DFT results

| compound | space group | functional | result |
|---|---|---|---|
| Y-Rh-Ir-Ga compound Y2Rh3IrGa4 | P-4m2 | DFT (r2SCAN) | Y 4d PDOS at EF (states/eV/Y atom) 0.55; Rh 4d PDOS at EF (states/eV/Rh atom) 0.39; Ir 5d PDOS at EF (states/eV/Ir atom) 0.22; Ga 4s PDOS at EF (states/eV/Ga atom) 0.043; Ga 4p PDOS at EF (states/eV/Ga atom) 0.35 |
| yttrium oxide (Y3O) | P6_322 | DFT (r2SCAN) | Y 4d PDOS at EF (states/eV/Y atom) 1.00; O 2p PDOS at EF (states/eV/O atom) 0.045 |
| Sc-Au-Zn compound Sc3Au9Zn2 | Immm | DFT (r2SCAN) | Sc 3d PDOS at EF (states/eV/Sc atom) 0.95; Au 5d PDOS at EF (states/eV/Au atom) 0.074; Zn 3d PDOS at EF (states/eV/Zn atom) 0.007 |
| Ca3Co4Si4 | I-43m | DFT (r2SCAN) | Ca 3d PDOS at EF (states/eV/Ca atom) 0.36; Co 3d PDOS at EF (states/eV/Co atom) 0.91; Si 3p PDOS at EF (states/eV/Si atom) 0.36 |
| Ca-Ru-Rh-Ga compound CaRuRh2Ga4 | R-3m | DFT (r2SCAN) | Ca 3d PDOS at EF (states/eV/Ca atom) 0.17; Ru 4d PDOS at EF (states/eV/Ru atom) 0.45; Rh 4d PDOS at EF (states/eV/Rh atom) 0.30; Ga 4s PDOS at EF (states/eV/Ga atom) 0.042; Ga 4p PDOS at EF (states/eV/Ga atom) 0.17 |
| Mg14ZrZn | P-6m2 | DFT (r2SCAN) | Zr 4d PDOS at EF (states/eV/Zr atom) 1.93; Zn 3d PDOS at EF (states/eV/Zn atom) 0.003 |
| palladium silver selenide (Pd14AgSe) | Amm2 | DFT (r2SCAN) | Pd 4d PDOS at EF (states/eV/Pd atom) 1.20; Ag 4d PDOS at EF (states/eV/Ag atom) 0.094; Se 4p PDOS at EF (states/eV/Se atom) 0.60 |
| Co5CuGa6 | P2/m | DFT (r2SCAN) | Co 3d PDOS at EF (states/eV/Co atom) 0.49; Cu 3d PDOS at EF (states/eV/Cu atom) 0.11; Ga 4s PDOS at EF (states/eV/Ga atom) 0.019; Ga 4p PDOS at EF (states/eV/Ga atom) 0.13 |
| strontium bismuth nitride (Sr9Bi3N2) | P-3m1 | r2SCAN+rVV10 | Sr 4d PDOS at EF (states/eV/Sr atom) 0.26; Bi 6s PDOS at EF (states/eV/Bi atom) 0.025; Bi 6p PDOS at EF (states/eV/Bi atom) 0.043; N 2p PDOS at EF (states/eV/N atom) 0.011 |
| La-Co-Au compound La5CoAu2 | Pbam | DFT (r2SCAN) | La 5d PDOS at EF (states/eV/La atom) 1.20; La 4f PDOS at EF (states/eV/La atom) 0.13; Co 3d PDOS at EF (states/eV/Co atom) 0.39; Au 5d PDOS at EF (states/eV/Au atom) 0.073 |
| Sc-Pt-In compound ScPtIn2 | Cmcm | DFT (r2SCAN) | Sc 3d PDOS at EF (states/eV/Sc atom) 0.79; Pt 5d PDOS at EF (states/eV/Pt atom) 0.15; In 5s PDOS at EF (states/eV/In atom) 0.026; In 5p PDOS at EF (states/eV/In atom) 0.26 |
| Sr-La-Ag compound SrLa4Ag5 | P4/mmm | DFT (r2SCAN) | Sr 4d PDOS at EF (states/eV/Sr atom) 0.62; La 5d PDOS at EF (states/eV/La atom) 1.04; La 4f PDOS at EF (states/eV/La atom) 0.12; Ag 4d PDOS at EF (states/eV/Ag atom) 0.061 |
| barium calcium gallium germanide (BaCaGaGe) | Amm2 | DFT (r2SCAN) | Ba 5d PDOS at EF (states/eV/Ba atom) 0.31; Ca 3d PDOS at EF (states/eV/Ca atom) 0.31; Ga 4s PDOS at EF (states/eV/Ga atom) 0.015; Ga 4p PDOS at EF (states/eV/Ga atom) 0.42; Ge 4s PDOS at EF (states/eV/Ge atom) 0.006; Ge 4p PDOS at EF (states/eV/Ge atom) 0.20 |
| LaY2Pt2AgIn3 | Amm2 | DFT (r2SCAN) | In 5p PDOS at EF (states/eV/In atom) 0.49 |
| cobalt manganese iron sulfide (CoMnFeS4) | P4_122 | DFT (r2SCAN) | Co 3d PDOS at EF (states/eV/Co atom) 0.48; Mn 3d PDOS at EF (states/eV/Mn atom) 0.39; Fe 3d PDOS at EF (states/eV/Fe atom) 1.88; S 3p PDOS at EF (states/eV/S atom) 0.23 |
| calcium nickel silicide (CaNi4Si2) | I4/mcm | DFT (r2SCAN) | Ca 3d PDOS at EF (states/eV/Ca atom) 0.21; Ni 3d PDOS at EF (states/eV/Ni atom) 0.46; Si 3p PDOS at EF (states/eV/Si atom) 0.31 |
| nickel monosulfide | P4_2/mnm | DFT (r2SCAN) | Ni 3d PDOS at EF (states/eV/Ni atom) 0.79; S 3p PDOS at EF (states/eV/S atom) 0.46 |
| La2Ir4ZnP3 | P-4m2 | DFT (r2SCAN) | La 5d PDOS at EF (states/eV/La atom) 0.57; La 4f PDOS at EF (states/eV/La atom) 0.095; Ir 5d PDOS at EF (states/eV/Ir atom) 0.34; Zn 3d PDOS at EF (states/eV/Zn atom) 0.017; P 3p PDOS at EF (states/eV/P atom) 0.22 |
| YSc3C2Te2 | P3m1 | DFT (r2SCAN) | Y 4d PDOS at EF (states/eV/Y atom) 0.27; Sc 3d PDOS at EF (states/eV/Sc atom) 0.25; C 2p PDOS at EF (states/eV/C atom) 0.039; Te 5s PDOS at EF (states/eV/Te atom) 0.001; Te 5p PDOS at EF (states/eV/Te atom) 0.15 |
| Ag7Au5 | Pmm2 | DFT (r2SCAN) | Ag 4d PDOS at EF (states/eV/Ag atom) 0.039; Au 5d PDOS at EF (states/eV/Au atom) 0.085 |
| barium manganese aluminum telluride (Ba2MnAlTe5) | Cmc2_1 | r2SCAN+rVV10 | Ba 5d PDOS at EF (states/eV/Ba atom) 0.056; Mn 3d PDOS at EF (states/eV/Mn atom) 0.18; Al 3p PDOS at EF (states/eV/Al atom) 0.013; Te 5s PDOS at EF (states/eV/Te atom) 0.006; Te 5p PDOS at EF (states/eV/Te atom) 0.31 |
| ScTi2ZnC | P4/mmm | DFT (r2SCAN) | Sc 3d PDOS at EF (states/eV/Sc atom) 0.41; Ti 3d PDOS at EF (states/eV/Ti atom) 0.84; Zn 3d PDOS at EF (states/eV/Zn atom) 0.018; C 2p PDOS at EF (states/eV/C atom) 0.055 |
| La2Pd4Ge3Bi | P-4m2 | DFT (r2SCAN) | Bi 6p PDOS at EF (states/eV/Bi atom) 0.32 |
| Y-Ru-Zn compound YRuZn2 | P2_1/m | DFT (r2SCAN) | Y 4d PDOS at EF (states/eV/Y atom) 0.60; Ru 4d PDOS at EF (states/eV/Ru atom) 0.89; Zn 3d PDOS at EF (states/eV/Zn atom) 0.015 |